First-principles data

compound, space group, system, functional, remark, result
pristine W(110), -, "tricarbonyl(cycloheptatriene)molybdenum adsorbed on a full inhibitor layer of trimethoxy(propyl)silane (bound by Si(nPr)(OMe)3 → SiC5H13O2* + CH2O* + ½ H2; 2.0 per nm²), less one molecule per cell,, 1.48 nm² cell, gas at 10 Pa", transition-state theory on rev-vdW-DF2//r2SCAN+rVV10, not checked against measurements; the adsorbed molecule has taken so much charge that it has all but reacted; the reference layer relaxed to a lower form; with estimated vibrations, "common logarithm of the fraction of sites occupied by the intact molecule at equilibrium at 250 °C, disregarding reactions 0.0"
the aqueous cleavage of the Si-O bond of SiF3-OSi(OH)F2 (a cluster model of SiO2) by acid hydrolysis with H3O⁺, -, "3 further explicit waters, etchant at 1 mol/L, a second alternative to the lowest path found, associative path", r2SCAN-D4/SMD//B3LYP-D4, "this method missed its lab check; probably too high, as the hydronium must stay beside the bond", "ΔG‡(25 °C, largest rise from reactants or any earlier minimum) 71.4 kJ/mol"
low-density amorphous InGaZnO₄ (5.24 g/cm³), -, "O atom (bonded to 2 In and 2 Zn at 1.97 to 2.26 Å), defect-free, quenched sample 7", r²SCAN, such values missed their lab check; a learned potential made the glass, ¹⁷O quadrupolar coupling constant C_Q -1.79 MHz; quadrupole asymmetry parameter η 0.84
wurtzite GaN, P63mc, "vacancy of Ga next to a vacancy of N, charge +3, spin 3/2, about Cs symmetry", DD-PBE0 on HSE06 geometries, a state with opposed spins is lower; the ground state is unsure, combined contribution of all gallium atoms to the net spin magnetisation -0.02 electrons; combined contribution of all nitrogen atoms to the net spin magnetisation 3.02 electrons
dissociation of adsorbed AlH(N(CH₃)₃) into adsorbed AlH and adsorbed N(CH₃)₃ on Al/Sc-terminated Al₃Sc(111), -, -, harmonic transition-state theory on RPBE//rev-vdW-DF2, -, "log10 of the forward rate coefficient in s⁻¹ at 200 °C 9.7; log10 of the forward rate coefficient in s⁻¹ at 300 °C 10.4; log10 of the forward rate coefficient in s⁻¹ at 400 °C 10.8; common logarithm of the rate constant of the back reaction in s⁻¹ per site, at 300 °C and unit coverages 10.4"
amorphous indium gallium zinc oxide with an atomic ratio of In:Ga:Zn = 3:1:2, -, "O atom (bonded to 2 In and 2 Zn at 1.89 to 2.64 Å), defect-free, quenched sample 7", HSE06 on r2SCAN geometries, "such values missed their lab check; a learned potential made the glass; the sign means little, as η is near 1", ¹⁷O quadrupolar coupling constant C_Q -1.40 MHz
a shorted capacitor of tetragonal (P4mm) PbTiO3 (001) between TiN(001) electrodes, -, "16 cation planes thick, ending in TiO2 below and PbO above, rock-salt TiN strained to fit the film, abrupt single-domain model, polarized away from the top interface, at the interface that the polarization points away from", r2SCAN+rVV10, not checked against measurements; the electrode is strained by up to 8.1%, areal density of contacts between oxygen in the film and titanium in the electrode 6.6 per nm²; minimum O(film)–Ti(electrode) interatomic distance d_min 1.77 Å; interatomic distance averaged over O(film)···Ti(electrode) contacts 1.77 Å; areal density of contacts between lead in the film and titanium in the electrode 33.2 per nm²; minimum Pb(film)–Ti(electrode) interatomic distance d_min 3.28 Å; interatomic distance averaged over Pb(film)···Ti(electrode) contacts 3.56 Å
Cl occupying the oxygen site in a-Ga₂O₃, -, "at an O site originally bonded to Ga at 1.79 Å, Ga at 1.86 Å, Ga at 1.98 Å", HISS, a learned potential made the glass; not checked against measurements; one site in one model, "incorporation energy of ½Cl₂ into the O vacancy (initial charge 0, final charge +1, Fermi energy at the CBM, negative if exothermic) -0.05 eV; incorporation energy of ½Cl₂ into the O vacancy (initial charge +2, final charge +1, Fermi energy at the CBM, negative if exothermic) -3.35 eV"